First-principles data

1. cesium rubidium chromium telluride (Cs2Rb8Cr11Te16) (space group Cm, #8), (010) facet: r2SCAN ionisation energy 3.04 eV
2. aluminum hafnium nitride (Al8Hf3N12) (space group P31m, #157): HSE06 computed E_g 2.72 eV
3. K2LiAsO4 (space group P2_12_12_1, #19): PBEsol volume per atom 15.9 A^3/atom
4. KBaBiCdO6 (space group F-43m, #216): r2SCAN+rVV10, from the Fermi surface mean plasma energy ħω_p 2.16 eV
5. Li18ZnNi3Mn4(CO3)8F18 (space group P3, #143): r2SCAN (remark: the magnetic order is undecided) maximum magnetic moment on an individual atom 4.22 μ_B, saturation magnetization 0.03 T, energy gain of the FM state over the most stable alternative spin configuration -11 meV per magnetic atom
6. aluminum sulfide (Al3S4) (space group Fd-3m, #227): r2SCAN shear modulus G 27 GPa, E-modulus 74 GPa
7. Li-Zn-Ga compound Li2ZnGa (space group F-43m, #216), spin-orbit: if heavy: r2SCAN 300 K resistivity of 8-nm-wide square nanowires from r2SCAN, corrected for spin-orbit interaction where applicable 19.8 micro-ohm cm
8. zinc beryllium oxide (ZnBe5O6) (space group P31m, #157), temperature: 300: r2SCAN c-axis lattice thermal conductivity at 300 K from the Boltzmann transport equation with r2SCAN 47.24 W m⁻¹ K⁻¹
9. Hg2SiTe4 (space group I-4, #82), temperature: 600, bands: hse06, carriers: electrons, doping: 19: r2SCAN's bands fitted to HSE06's (with spin-orbit coupling) E_g of the adopted band structure in HSE06 with spin-orbit interaction 1.01 eV
10. barium neodymium phosphide (Ba2Nd7P6) (space group R-3m, #166), element: Ba: a learned potential, harmonic, on a structure that the potential relaxed and DFT didn't frequency of the softest zone-centre optic mode with a machine-learning interatomic potential (negative when imaginary) 19 cm^-1, ML-potential frequency of the top Gamma-point phonon excluding the LO shift 294 cm^-1, minimum phonon frequency over cell-doubling q-points with a machine-learned interatomic potential (negative values denote imaginary frequencies) 4 cm^-1, wavenumber of the largest imaginary mode from a machine-learned force field (written as negative, 0 if absent) 0 cm^-1, highest phonon frequency from a machine-learned interatomic potential 295 cm^-1, mean phonon frequency ⟨ω⟩ (MLIP) 157 cm^-1
11. scandium thallium carbide (Sc2TlC) (space group P6_3/mmc, #194): r2SCAN calculated density 6.82 g/cc, energy above the convex hull of competing phases -2 meV/atom, cohesive energy 5.07 eV/atom, density of states at the Fermi level 0.25 per eV per atom
12. ordered MgTe0.5S0.5 (space group R3m, #160): r2SCAN+rVV10 shear modulus G 16 GPa, E-modulus 44 GPa
13. K4ZnOS2 (space group P2_1/c, #14): HSE06 computed smallest valence-to-conduction band separation at the same k-point 3.16 eV, calculated density 2.54 g/cc, energy above the convex hull of competing phases 86 meV/atom
14. thallium bismuth telluride (TlBiTe2) (space group R-3m, #166): r2SCAN+rVV10 (remark: without LO-TO splitting) ω_max(Γ) 111 cm^-1
15. PbSn2TeSe2 (space group Pnma): r2SCAN+rVV10 net magnetic moment μ 0.00 Bohr magnetons per atom
16. ordered GeTe0.5Se0.5 (space group R-3m, #166): G0W0@r2SCAN, with spin-orbit coupling where it matters, averaged at 300 K, over all directions average electron effective mass (G0W0) 0.16 mₑ
17. Tl2SnTeS2 (space group Pnma, #62): r2SCAN+rVV10 net magnetic moment μ 0.00 Bohr magnetons per atom
18. BePo (space group P63mc): r2SCAN enthalpy of formation -0.13 eV/atom
19. RbTe2O6 (space group R-3m): r2SCAN calculated density 5.21 g/cc, energy above the convex hull of competing phases -17 meV/atom, cohesive energy 3.75 eV/atom
20. hafnium titanium tin oxide (Hf4TiSn3O16) (space group P2, #3): r2SCAN energy above the convex hull of competing phases 39 meV/atom
21. ScB3C3 (space group P-62m, #189): r2SCAN bulk elastic modulus 172 GPa
22. magnesium iridium oxide (Mg3IrO6) (space group R-3, #148): r2SCAN, quasi-harmonic to first order mean linear thermal expansion coefficient at 300 K from r2SCAN 9.2 ×10⁻⁶ K⁻¹, mean α_L (r²SCAN, 300–1000 K) 11.1 ×10⁻⁶ K⁻¹, r2SCAN-calculated mean Grüneisen constant at 300 K 1.35, thermal pressure coefficient αK_T at 300 K calculated with r²SCAN 3.85 MPa/K
23. yttrium magnesium arsenide (YMg3As3) (space group R-3, #148): GLLB-SC computed ΔE_g (smallest vertical gap minus band gap, GLLB-SC) 0.65 eV
24. PbSn2PoTe2 (space group I4/mmm, #139): HSE06 smallest HSE06 direct gap between the first and second conduction bands near the band edge (up to 5 eV) 0.28 eV
25. Ta2In2CS2 (space group R-3m): r2SCAN, from the Fermi surface mean plasma energy ħω_p 5.75 eV
26. Sm2Zr3O9 (space group P-1): r2SCAN lowest zone-centre optical mode frequency 71 cm^-1, highest optical phonon frequency for q → 0 including the nonanalytic term 795 cm^-1
27. LaInTi2O6 (space group Fm-3m): HSE06 enthalpy of formation -2.81 eV/atom
28. calcium yttrium hafnium nitride (CaYHf2N4) (space group Imma, #74): r2SCAN shear modulus G 157 GPa, E-modulus 376 GPa
29. Zr2NbTe7 (space group I4/mmm), (101) surface: r2SCAN+rVV10 surface energy γ 0.83 J/m^2
30. cesium thallium tin sulfide (CsTl3Sn4S6) (space group R3, #146): r2SCAN+rVV10 volume per atom 33.2 A^3/atom
31. Ag-Ga compound AgGa3 (space group Pmm2, #25), (011) facet: r2SCAN+rVV10 surface energy γ 0.73 J/m^2
32. lithium gallium tin antimonide (LiGa2SnSb) (space group R3m, #160), temperature: 300: Boltzmann equation in PET-MAD, on a structure that the potential relaxed and DFT didn't (remark: without scattering by electrons) Tr(κ_L)/3 at 300 K (BTE, ML interatomic potential) 8.32 W m⁻¹ K⁻¹, lattice thermal conductivity (LTC) along the highest-LTC direction, MLFF-based BTE, 300 K 8.86 W m⁻¹ K⁻¹, min. principal κ_L (300 K, BTE, MLIP) 7.23 W m⁻¹ K⁻¹, ratio of largest to smallest principal lattice thermal conductivity at 300 K from the phonon Boltzmann equation with a machine-learnt potential 1.23, MLIP-BTE average κ_lat at 300 K with no isotope scattering 8.47 W m⁻¹ K⁻¹, a-axis lattice thermal conductivity at 300 K (BTE, machine-learned potential) 8.86 W m⁻¹ K⁻¹